First-principles data

LAK on r²SCAN geometries run on amorphous InGaZnO4 of low density (5.53 g/cm³), Zn atom (bonded to 5 O; 3.50 Å from the defect) at an O vacancy holding one H (charge +1; as H on metal; the missing O was bonded to 2 In, 1 Ga and 1 Zn; nearest metals Ga at 1.8 Å, In at 2.2 Å, In at 2.6 Å, Zn at 3.6 Å and Zn at 3.7 Å) (remark: such values missed their lab check; a learned potential made the glass; includes a lasting rearrangement of the glass; the sign means little, as η is near 1) finished: zinc-67 quadrupolar coupling C_Q = -18.6 MHz
LAK on r²SCAN geometries run on a-InGaZnO (In:Ga:Zn = 5:1:6), Zn atom (bonded to 4 O; 2.78 Å from the defect) at an O vacancy (charge 0; the missing O was bonded to 1 In, 1 Ga and 2 Zn; nearest metals Ga at 1.7 Å, In at 1.8 Å, Zn at 1.9 Å, Zn at 2.8 Å and Zn at 2.9 Å) (remark: such values missed their lab check; a learned potential made the glass) finished: zinc-67 quadrupolar coupling C_Q = 26.2 MHz
r²SCAN with semicore states run on a-InGaZnO (In:Ga:Zn = 1:1:4), Zn atom (bonded to 4 O at 1.92 to 2.05 Å), undefected host, quenched structure no. 3 (remark: such values missed their lab check; a learned potential made the glass) finished: zinc-67 quadrupolar coupling C_Q = 16.1 MHz
LAK on r²SCAN geometries run on a-InGaZnO (In:Ga:Zn = 1:3:6), Zn atom (neighbours O at 1.85, 1.88 and 1.93 Å; nearest metal Zn at 2.81 Å; 2.71 Å from the defect) at interstitial H (charge +1; as a hydroxyl; nearest metals Ga at 2.4 Å, Zn at 2.6 Å, Zn at 2.7 Å, Zn at 2.8 Å and Ga at 3.2 Å) (remark: such values missed their lab check; a learned potential made the glass) finished: zinc-67 quadrupolar coupling C_Q = 56.0 MHz, EFG asymmetry parameter η = 0.27